Simulation summary

When Cs2Pb2BrCl5 [I4/mmm, tetragonal] is calculated with PET-MAD-S 1.6+D3(BJ) (machine-learned potential) (remark: doubtful: the cell and its end members may not have kept one structure), the enthalpy of mixing ΔH_mix from the Pm-3m end members CsPbBr3 and CsPbCl3 is 0.786 meV per atom.
When CsPbBrCl2 perovskite [P4/mmm, tetragonal] is calculated with PET-MAD-S 1.6+D3(BJ) (machine-learned potential) (remark: doubtful: the cell and its end members may not have kept one structure), the enthalpy of mixing ΔH_mix from the Pm-3m end members CsPbBr3 and CsPbCl3 is 1.896 meV per atom.